[OFR2] Au2GaSn2 (Cmc21) (remark: doubtful: it includes the strain energy of another functional's geometry): ΔHf = -0.12 eV/atom
[SevenNet-l3i5 (machine-learned potential)] BaFeCoP₂ (No. 22): ΔHf = -0.87 eV/atom
[MS1] CoFe₇ (No. 225) (remark: doubtful: the run may have ended in a false, metastable or unconverged electronic or spin state): ΔHf = 0.01 eV/atom
[DFT (PBEsol)] Ba3PtPd8 (R-3m): ΔHf = -0.49 eV/atom
[DFT (PBEsol)] Sc₃Pd₂Al₃Ga (No. 174): ΔHf = -0.81 eV/atom
[PET-OMAD-S+D3(BJ) (machine-learned potential)] ZnSb₂Te (No. 160): ΔHf = -0.04 eV/atom
[PET-OMat-S (machine-learned potential)] CsRbPtH₄ (No. 119): ΔHf = -0.41 eV/atom
[DFT (PBEsol)] Hg₃PdGa₂Al₃ (No. 189): ΔHf = -0.09 eV/atom
[DFT (r2SCAN)] Ca₆STeSe₄ (No. 12): ΔHf = -2.25 eV/atom
[r2SCAN+rVV10] LaCoGe (I41md): ΔHf = -0.50 eV/atom
[TM] Pd₅PbSb (No. 123) (remark: doubtful: it includes the strain energy of another functional's geometry): ΔHf = -0.36 eV/atom
[PET-OMat-S (machine-learned potential)] CrNi₃S₄ (No. 215): ΔHf = -0.57 eV/atom